Simulation summary

1. Mn2FeWO6 (R3): PBEsol DOS near E_F (about ±0.4 eV) 0.395 states/eV per atom, electron spin polarization in an energy window around E_F -86.73 %, highest spin moment of any atom 3.913 Bohr magnetons
2. (001)-oriented Ti6CN3 surface (No. 11), 8.3 Å thick film: SCAN+rVV10 DOS near E_F (about ±0.2 eV) 0.608 states/eV per atom
3. tantalum titanium aluminum carbide Ta11TiAl3C9 (No. 8), two widely spaced dopants: r2SCAN+SOC (remark: doubtful: it includes the strain energy of another functional's geometry) energy change ΔE on forming the pair from isolated defects 0.291 eV
4. Ir7Ga intermetallic (No. 225), Zn_Ga center, substitution level 1/4: LDA ΔE_sub 0.33 eV
5. Sc6MnAs2 (P-62m), (10-10) surface, 6.2 Å film: PBEsol+DMFT largest long-lived d-shell local moment in the paramagnetic state 0.346 Bohr magnetons, maximum instantaneous local moment of a d shell 2.114 Bohr magnetons, quasiparticle mass enhancement 1/Z 1.056
6. ordered NbRhAs0.5P0.5 (No. 11): optB86b-vdW DOS near E_F (about ±0.4 eV) 0.611 states/eV per atom
7. RhPt5, (100) film, about 10 Å thick, with Ni for the outermost Pt: PBEsol DOS near E_F (about ±0.2 eV) 1.713 states/eV per atom, electron spin polarization in an energy window around E_F -23.94 %, highest spin moment of any atom 0.915 Bohr magnetons
8. magnesium cadmium telluride MgCd2Te3 (No. 9): r²SCAN cell volume per atom 34.7 Å³/atom
9. MgSO4 (I41/amd), (110) surface, 9.3 Å film: PBEsol electron affinity (EA) 2.77 eV
10. TaMnNi6 intermetallic (No. 123): PBEsol cell volume per atom 11.4 Å³/atom
11. (100)-oriented ordered Cd0.2Zn0.8O surface (No. 82), 11.0 Å thick film: HSE06 mean distance to the closest neighbouring atom 1.954 Å, vertical distance between the film's topmost and bottommost nuclei 10.22 Å, minimum distance between any two atoms 1.869 Å
12. WSTe (No. 186): HSE06@PBE theoretical band gap 0.97 eV